DFT results

Compound  Space group  Theory  Computed band gap [eV]
Mg2YNi  Cmcm, No. 63  DFT-PBEsol  0.00